## the reaction IrH(PF3)4* → Ir(PF3)4* + H* on Ir(111) precovered with 3.7 N per nm², 1.61 nm² cell
harmonic transition-state theory on rev-vdW-DF2 results
remark: this method missed its lab check on clean surfaces' barriers; an adsorbed state may be short-lived; the barrier may be too low, as DFT didn't follow the whole path
log10(k_f/s⁻¹) at 200 °C: 7.1
log10(k_f/s⁻¹) at 300 °C: 8.0
log10(k_f/s⁻¹) at 400 °C: 8.6
base-10 logarithm of the per-site reverse rate constant in s⁻¹ at 300 °C and unit coverages: 4.3

## an extra Sn atom in amorphous ZrO2, charge +3, Fermi level at mid-gap, mean over cells' lowest sites
r²SCAN+rVV10 on r²SCAN geometries results
remark: not checked against measurements; a learned potential made the glass
insertion energy relative to bulk Sn: 0.07 eV
dissolution energy with respect to a free Sn atom: -3.31 eV

## silanol-terminated SiO₂ (α-cristobalite, (101) face) with 4.9 single ≡Si–OH sites per nm², N atom (in C4H13MoN2O; bonded to 2 C and Mo; one of 2 alike) of the adsorbed product of the step O-Mo(NMe2)3* + H2O → O-Mo(NMe2)2(OH)* + HNMe2 (earlier: Mo(NMe2)4 binds at O-H and loses NMe2 as HNMe2), at a coverage of 0.61/nm²
r²SCAN ΔSCF on r²SCAN+rVV10 geometries results
remark: not checked against measurements; not fully relaxed in its magnetic state; the product may have lower forms
ΔBE(N 1s) relative to N bonded to 2 C and Mo in vapor-phase Mo(NMe2)4: 0.76 eV
initial-state part of the N 1s shift (relative to N bonded to 2 C and Mo in gaseous Mo(NMe2)4): 1.31 eV
final-state (screening) part of the N 1s shift (relative to N bonded to 2 C and Mo in gaseous Mo(NMe2)4): -0.55 eV

## rutile SnO2 (P42/mnm), S on O's site, net spin 0 μB at charge +2 and 1 μB at charge +1, in a metastable form at charge +2
DD-r²SCAN results
remark: one charge is never the lowest (negative U); a lower electronic state was found; one vibration describes it poorly; from an extrapolated curve; such barriers missed their lab check, and real ones can be far lower
classical electron trapping barrier from configuration-coordinate potential energy curves, defect charge +2 before capture: 0.09 eV
Marcus-theory energy barrier to electron capture, initial charge +2: 0.01 eV
Marcus barrier height for hole trapping at the defect with charge +1: 0.13 eV